DFT (r2SCAN) gives Al2CS (space group I-42d, tetragonal) a h⁺ polaron eff. mass of 1.1 mₑ.

r2SCAN+rVV10 and r2SCAN gives ordered Mg0.5Zn0.5Te (space group Cm, monoclinic) a h⁺ polaron eff. mass of 1.0 mₑ.

DFT (r2SCAN) predicts that SrZnHf2N4 (space group Cmcm) has a h⁺ polaron eff. mass of 0.98 mₑ.

r2SCAN+rVV10 and r2SCAN gives BaCa2Bi2 (space group P-3m1, trigonal) a h⁺ polaron eff. mass of 0.74 mₑ.

r2SCAN+rVV10 and r2SCAN predicts that Cd2ZnSe2S (space group Cmc21, orthorhombic) has a h⁺ polaron eff. mass of 0.86 mₑ.

r2SCAN+rVV10 and r2SCAN gives CaIn2As2 (space group P63/mmc, hexagonal) a h⁺ polaron eff. mass of 0.12 mₑ.

r2SCAN+rVV10 and r2SCAN predicts that bismuth oxyselenide (space group C2/c, monoclinic) has a h⁺ polaron eff. mass of 1.9 mₑ.

DFT (r2SCAN) gives 4H-aluminum nitride (space group P63mc, hexagonal) a h⁺ polaron eff. mass of 3.3 mₑ.

r2SCAN+rVV10 and r2SCAN gives GaAlTe3 (space group Cc, monoclinic) a h⁺ polaron eff. mass of 0.49 mₑ.

DFT (r2SCAN) predicts that alpha-zinc pyrovanadate has a h⁺ polaron eff. mass of 6.1 mₑ.

DFT (r2SCAN) gives Ti3Pt4Sb4 (space group I-42m, tetragonal) a h⁺ polaron eff. mass of 0.72 mₑ.

r2SCAN+rVV10 and r2SCAN predicts that wurtzite cadmium selenide has a h⁺ polaron eff. mass of 1.2 mₑ.

r2SCAN+rVV10 and r2SCAN gives BaBS3 (space group P1, triclinic) a h⁺ polaron eff. mass of 6.1 mₑ.

DFT (r2SCAN) gives BaGaAsO (space group P63mc, hexagonal) a h⁺ polaron eff. mass of 0.70 mₑ.

r2SCAN+rVV10 and r2SCAN predicts that Ag2InGaTe2Se2 (space group C2, monoclinic) has a h⁺ polaron eff. mass of 0.57 mₑ.

DFT (r2SCAN) gives ErS2 (space group P21/c, monoclinic) a h⁺ polaron eff. mass of 0.47 mₑ.